[HSE06] tetragonal LaCuSb2O7Cl (#123): net magnetization = 0.09 Bohr magnetons per atom
[HSE06] Co9AgCu2 (P-1), -0.5% biaxial strain in the (001) plane: net magnetization = 1.50 Bohr magnetons per atom
[MGGAC] orthorhombic ScWNi (#74): net magnetization = 0.25 Bohr magnetons per atom
[PBEsol] tetragonal MoFe2Pt3 (#123), (001) plane strained biaxially by -1.6%: net magnetization = 1.06 Bohr magnetons per atom
[HSE06] trigonal BeMn2Se2Te (#156) (remark: not the ground state): net magnetization = 1.67 Bohr magnetons per atom
[r2SCAN] monoclinic Hf2TiVO8 (#12): net magnetization = 0.08 Bohr magnetons per atom
[LDA+U] YCuF6 (R-3): net magnetization = 0.25 Bohr magnetons per atom
[optB88-vdW] tetragonal MnPtRh2 (#123), under 2.5 GPa: net magnetization = 0.77 Bohr magnetons per atom